DFT results

| Crystal | Symmetry | Case | Functional | Mean outward shift of the defect site's first shell of neighbours [Å] | Largest shift of a host atom [Å] |
|---|---|---|---|---|---|
| PtNi3Al4 | P4/mmm | neutral Al vacancy (13-fold site), 32-atom cell | r2SCAN | -0.018 | 0.086 |
| Hg2SeS | P-4m2 | neutral Hg-on-Se antisite, 32-atom cell | LDA | -0.013 | 0.808 |
| ReWO6 | P4/mmm | neutral O-site vacancy (next to 1 Re and 1 W), 32-atom simulation cell | LDA | 0.087 | 0.247 |
| Ni3PtSi4 | Pm | neutral Pt-on-Ni antisite (site 3 of 3), 32-atom cell | r2SCAN | 0.067 | 0.136 |
| ordered WS1.25Se0.75 | Pm | neutral W-site vacancy (site 2 of 4), 24-atom simulation cell | PBE+D3(BJ) | -0.034 | 0.490 |
| ordered NaAlSi0.5Ge0.5 | P4mm | neutral Na-site vacancy (next to 4 Al, 1 Ge, 4 Na and 4 Si), 24-atom simulation cell | PBE | -0.052 | 0.124 |
| CuAl2 | C2/m | neutral Cu-on-Al antisite (next to 6 Al and 6 Cu), 36-atom simulation cell | PBE | -0.030 | 0.136 |
| In4P2AsSb | R3m | neutral Sb-on-As antisite, 32-atom cell | r2SCAN | 0.112 | 0.131 |
| ordered CuInS1.5Se0.5 | C2 | neutral S-site vacancy (site 1 of 2), 32-atom simulation cell | PBEsol | 0.090 | 0.636 |
| γ-HMnO2 | P21/c | neutral H-site vacancy, 32-atom simulation cell | r2SCAN | 0.186 | 0.297 |
| B4AlSb5 | Cm | neutral Al-on-B antisite (site 2 of 2), 30-atom cell | PBE | 0.245 | 0.269 |
| NbCo2 | Fd-3m | neutral Co vacancy, 24-atom cell | PBEsol | -0.055 | 0.058 |